crystal; case; theory; remark; result
single gas-phase pair of neutral Hf and Hg atoms; lowest-lying state found, unrestricted orbitals; scalar-relativistic ωB97M-V; unlike r2SCAN's; "net unpaired electron count at an internuclear distance of 0.6 Å 0.00; net unpaired electron count at an internuclear distance of 0.7 Å 0.00; net unpaired electron count at an internuclear distance of 0.9 Å 2; net unpaired electron count at an internuclear distance of 1.8 Å 2; net unpaired electron count at an internuclear distance of 2 Å 2"
single gas-phase pair of neutral Ta and Hg atoms; lowest-lying state found, unrestricted orbitals; scalar-relativistic CCSD(T); unlike r2SCAN's; "net unpaired electron count at an internuclear distance of 2.2 Å 3; net unpaired electron count at an internuclear distance of 2.4 Å 3; net unpaired electron count at an internuclear distance of 2.6 Å 3"